{"formula": "Ni₃Cu₃Al₂", "sg": "No. 25", "xc": "PET-OMat-S (machine-learned potential)", "energy of formation [eV/atom]": -0.3}
{"formula": "MnAl", "sg": "Pm-3m", "lab value": "MnAl (phase not stated): formation enthalpy = -43.4 kJ/mol", "xc": "PET-OMat-S (machine-learned potential)", "remark": "not the ground state", "energy of formation [eV/atom]": -0.3}
{"formula": "In₇As₆Sb", "sg": "No. 119", "xc": "DFT-LDA", "energy of formation [eV/atom]": -0.2}
{"formula": "Ni3Sn2Bi2", "sg": "Cm", "xc": "DFT (PBE)", "energy of formation [eV/atom]": 0.0}
{"formula": "ordered Hf₀.₆Zr₀.₄O₂", "sg": "No. 139", "xc": "DFT (PBEsol)", "energy of formation [eV/atom]": -3.6}
{"formula": "NbMo₅N₆", "sg": "No. 12", "xc": "PET-OMat-S (machine-learned potential)", "energy of formation [eV/atom]": -0.6}
{"formula": "dolomite CaMgC₂O₆", "lab value": "formation enthalpy = -557.29 kcal/mol (298 K)", "xc": "DFT (PBEsol)", "energy of formation [eV/atom]": -2.2}
{"formula": "KScHf₂O₆", "sg": "No. 38", "xc": "DFT (PBE)", "energy of formation [eV/atom]": -3.1}
{"formula": "ordered Zn₀.₅Hg₀.₅S", "sg": "No. 115", "xc": "DFT (PBE)", "remark": "doubtful: it includes the strain energy of another functional's geometry", "energy of formation [eV/atom]": -0.5}
{"formula": "V9Co3Ge7", "sg": "P-6", "xc": "DFT (PBE)", "energy of formation [eV/atom]": -0.3}
{"formula": "HfGeN2", "sg": "P4/mmm", "xc": "revPBE", "energy of formation [eV/atom]": -0.6}
{"formula": "wurtzite BeSe", "sg": "P63mc", "xc": "SCAN", "remark": "doubtful: it includes the strain energy of another functional's geometry", "energy of formation [eV/atom]": -0.9}
{"formula": "IrPt3Si4", "sg": "Pm", "xc": "DFT (PBE)", "energy of formation [eV/atom]": -0.7}
{"formula": "MnCdSb₂S₂", "sg": "No. 6", "xc": "DFT-LDA", "energy of formation [eV/atom]": -0.2}
{"formula": "TaWSe₄", "sg": "No. 187", "xc": "MACE-MPA-0 (machine-learned potential)", "remark": "doubtful: it includes the strain energy of another functional's geometry", "energy of formation [eV/atom]": -0.7}
{"formula": "WV3Si2Ge2", "sg": "Pm", "xc": "rSCAN", "remark": "doubtful: it includes the strain energy of another functional's geometry", "energy of formation [eV/atom]": -0.1}